First-principles data

compound; symmetry; case; experiment; theory; remark; result
RuRh7; Fm-3m; V_Rh^0 defect (next to 12 Rh), 32 atoms/cell; -; r2SCAN meta-GGA; -; "avg. 1NN radial relaxation around the defect (+ outward, − inward) -0.019 Å; maximum displacement of a host atom from its unrelaxed position 0.019 Å"
CoPt; P2_1/m; -; CoPt (CuAu type, P4/mmm): saturation moment per atom = 1 μB (0 K, ordered state); GGA-PBEsol; -; total magnetic moment per atom 1.15 μ_B/atom
V2CdCl6; C2/m; Ti substituting for V, 1 in 6; -; PBEsol+DMFT; not the ground state; "long-time d-shell moment in the paramagnet (maximum over sites) 2.971 μB; highest instantaneous on-site magnetic moment of the d electrons 3.046 μB"
Rh2CoAl3; P4/mmm; -; -; GGA-PBEsol; without LO-TO splitting; top zone-centre optical mode 407 cm^-1
Hg2ZnTe3; I-4m2; Bi substituting for Te (next to 4 Hg), 1 in 15; -; N12; -; substitution energy 1.38 eV
Nb5Ge; Cmmm; neutral Ge vacancy, 24-atom cell, Ge-rich; -; r2SCAN meta-GGA; -; formation energy 3.48 eV
CaV2O6; C2/m; S_O defect (site 1 of 3), 1/36 substitution; -; DFT-LDA; doubtful: it includes the strain energy of another functional's geometry; substitution energy 3.07 eV
TaMoS2Se2; P2/m; -; -; r2SCAN+SOC; -; electronic density of states near the Fermi level (within about 0.4 eV) 0.457 states/eV per atom
CrFe5Pd2; I4/mmm; -; -; PET-OMat-S (machine-learned potential); -; cell volume per atom 12.7 A^3/atom
AgTlI2; I4/mcm; neutral Tl vacancy, 32-atom cell, from the pure elements; -; HSE06 hybrid DFT; doubtful: it includes the strain energy of another functional's geometry; formation energy 1.98 eV
RbSrCl2Br(100) surface; P4/mbm; film thickness 11.4 Å; -; GGA-PBEsol; -; IP 6.61 eV
Hf6CuTe2; P-62m; (10-10) surface, 13.0 Å film; -; vdW-DF3-opt1; -; work function Φ 3.93 eV
PdAu2In6(001) surface; Immm; film thickness 6.9 Å; -; SG4; -; electronic density of states near the Fermi level (within about 0.2 eV) 0.474 states/eV per atom
Mg2Ga(0001) surface; P6_3/mmc; film thickness 7.2 Å; -; HSE06 hybrid DFT; -; work function Φ 3.88 eV
LaCuO3; R-3c; Cl substituting for O, 1 in 24; -; optB86b-vdW+U; -; electronic density of states near the Fermi level (within about 0.4 eV) 0.287 states/eV per atom
UAs; Pm-3m; (110) surface, 9.8 Å film; bulk UAs (Fm-3m): band gap = 0 eV (a metal, no gap); HSE06 hybrid DFT; -; calculated band gap 0.00 eV
Hf4FePt; P4/mcc; neutral O interstitial, 24-atom cell, from the pure elements; -; r2SCAN meta-GGA; doubtful; formation energy -4.57 eV
Ca2LaIr; Pnma; (010) surface, 14.4 Å film; -; r2SCAN+SOC; -; calculated band gap 0.00 eV
MgIr4; -; (110) film, about 13 Å thick ({210} on the underlying cubic axes), with Ru for the outermost Ir; -; GGA-PBEsol; -; "average nearest-neighbour interatomic distance 2.598 Å; vertical distance between the top and bottom atoms 11.60 Å; distance from a substituted site to the nearest host atom in the film 2.516 Å"
MgIrGe; P-62m; In substituting for Ge (next to 3 Ir and 6 Mg), 1 in 9; -; MS-PBEl; doubtful: it includes the strain energy of another functional's geometry; substitution energy 1.19 eV
rutile SnO2(101) surface; -; film thickness 8.0 Å; SnO2 (P42/mnm): ionisation energy = 8.6 eV; HSE06 hybrid DFT; -; IP 8.23 eV
Sn2Se3; Pnma; -; -; SevenNet-l3i5 (machine-learned potential); -; "Voigt–Reuss–Hill shear modulus 5.69 GPa; E_VRH 14.70 GPa; isotropic Poisson ratio (VRH) 0.291; longitudinal wave speed c_L in a polycrystal 1.913 km/s; v_t (polycrystal) 1.038 km/s; Debye temperature (elastic) 111.2 K"
CaCuSn; Pnma; Sn_Ca^0 defect, 24 atoms/cell; -; HSE06 hybrid DFT; -; electronic density of states near the Fermi level (within about 0.4 eV) 0.363 states/eV per atom
Ba2AuO4(001) surface; I4/mmm; film thickness 12.9 Å; -; optPBE-vdW; -; work function Φ 3.37 eV
YNi4Ga6; P-6m2; V_Ga^0 defect (12-fold site), 33-site supercell, all Δμ = 0 relative to the elemental phases; -; r2SCAN meta-GGA; -; formation energy 1.82 eV
delafossite PdCoO2; -; Ca_Co defect, 1/7 substitution; -; r2SCAN meta-GGA; -; substitution energy -1.41 eV
WAs2; C2/m; Sn substituting for W, 8.33% Sn; -; HSE03; -; electronic density of states near the Fermi level (within about 0.4 eV) 0.341 states/eV per atom
CoPt2Ni; I4/mmm; (100) surface, 3.8 Å film; -; HSE06 hybrid DFT; doubtful: the cells may be in different spin or electronic states, so their differences needn't come from the stated change; "electronic density of states near the Fermi level (within about 0.2 eV) 0.369 states/eV per atom; spin polarisation of the electronic states near the Fermi level -40.10 %; maximum local spin moment 2.511 μB"
WMoSe2Te2; C2/m; two-dimensional (2D) nanosheet, thickness 1 layer; -; r2SCAN+D3(BJ); -; ΔH_f -0.32 eV atom⁻¹
CrMnRh6; P4/mmm; -; -; GGA-PBEsol; -; "electronic density of states near the Fermi level (within about 0.4 eV) 0.978 states/eV per atom; spin polarisation of the electronic states near the Fermi level 31.02 %; maximum local spin moment 2.914 μB"
Mn2Fe2Co; Fmmm; -; -; r2SCAN meta-GGA; doubtful: it relaxed to a cell whose proportions differ from the given one's by over 8%; calculated band gap 0.00 eV
β-PbO2(001) surface; P4_2/mnm; film thickness 8.5 Å; -; GGA-PBEsol; -; surface energy σ 1.32 J/m²